{"formula": "monoclinic Ni5S8", "sg": "No. 12", "xc": "DFT (LDA)", "remark": "doubtful: it includes the strain energy of another functional's geometry", "heat of formation [eV/atom]": -0.45}
{"formula": "monoclinic MgGeO3", "sg": "No. 12", "xc": "optB88-vdW", "heat of formation [eV/atom]": -2.22, "expt.": "MgGeO3 (phase not stated): formation enthalpy = -1208.3 kJ/mol, or -2.5046 eV/atom (298 K)"}